r2SCAN+rVV10 run on KCu4S3 in P4/mmm finished: spin polarisation of the current, negative for the minority spin = 0.0 %, root-mean-square Fermi velocity = 2.82 10⁵ m/s, lowest plasma frequency of any direction = 1.23 eV, resistivity times mean free path = 29.1 10⁻¹⁶ Ω m², resistivity times mean free path, along the best axis = 21.5 10⁻¹⁶ Ω m², resistivity times mean free path, along the worst axis = 97.8 10⁻¹⁶ Ω m²
HSE06 run on Na2TiTeO6 in R3 finished: magnetic moment = 0.00 μB per atom
r2SCAN run on LiYTl2 in Fm-3m finished: density = 8.63 g/cm³, energy above competing phases = 3 meV/atom, cohesive energy = 2.85 eV/atom, states at Fermi level = 0.27 per eV per atom
anisotropic Eliashberg theory in PBEsol run on AlB2 in P6/mmm finished: superconducting temperature by anisotropic Eliashberg theory = 2.5 K